Calculated properties

Q: What does RPBE give for S on Si's site near Si on Ti's site in TiSi2 (titanium disilicide) in Fddd (lattice parameters ordered a < b < c) (remark: not checked against measurements)?
A: The formation energy relative to that of off-center S on Ti's site is -0.17 eV.